Hg2Mg2S3Te (space group P4mm, #99) was studied in DFT-r2SCAN, where its density of electronic states g(E) within roughly 0.2 eV on either side of the Fermi level equals 0.162 states/eV per atom.

CaPdCuGa2 (space group I-4m2) was studied in DFT (LDA), where its density of electronic states g(E) within roughly 0.2 eV on either side of the Fermi level equals 0.451 states/eV per atom.

Within DFT-PBEsol, MnNi7 (space group Cmmm, #65) is found to have a density of electronic states g(E) within roughly 0.2 eV on either side of the Fermi level of 1.397 states/eV per atom, a spin polarisation near the Fermi level of -45.35 %, a largest local magnetic moment (spin contribution) of 3.088 μ_B, a MCA energy (positive for easy-axis anisotropy) of -0.012 meV atom⁻¹, a K_MCA (> 0 for an easy axis) of -0.183 MJ/m³ and an orbital moment m_orb of the most strongly magnetic element of 0.011 μ_B.

YCuSi (space group P63/mmc) was studied in OFR2, where its density of electronic states g(E) within roughly 0.2 eV on either side of the Fermi level equals 0.455 states/eV per atom.

NbW2S5Te (space group Cm, #8) was studied in vdW-DF, where its density of electronic states g(E) within roughly 0.2 eV on either side of the Fermi level equals 0.359 states/eV per atom.

Within DFT-r2SCAN, CoPdO3 (space group R3c, #161) is found to have a density of electronic states g(E) within roughly 0.2 eV on either side of the Fermi level of 0.635 states/eV per atom.

Within DFT-r2SCAN, ZrCoNi (space group Cmcm) (on the lattice of TaCoNi) is found to have a density of electronic states g(E) within roughly 0.2 eV on either side of the Fermi level of 0.730 states/eV per atom, a G_Hill of 72.09 GPa, a Hill Young's modulus EH of 198.1 GPa, a VRH Poisson's ratio of 0.374, an isotropic aggregate VP of 6.281 km s⁻¹ and an aggregate shear-wave velocity VS of 2.818 km s⁻¹.

NbRuO4 (space group Cmmm, #65) (in the NbGeO4 lattice) was studied in v2-sregTM, where its density of electronic states g(E) within roughly 0.2 eV on either side of the Fermi level equals 0.412 states/eV per atom, its spin polarisation near the Fermi level equals -34.35 % and its largest local magnetic moment (spin contribution) equals 0.811 μ_B.